Simulation summary

HSE06 on r2SCAN+rVV10 geometries predicts that layered hexagonal (held flat) AlN with Zn on 16.7% of the cation sites and Hf on 16.7% of the cation sites (clamped to the wurtzite phase's (0001) plane at +1% biaxial strain, one quasi-random Al32Zn8Hf8N48 cell) (remark: this method missed its lab check) has a calculated band gap (counting any defect levels) of 2.05 eV.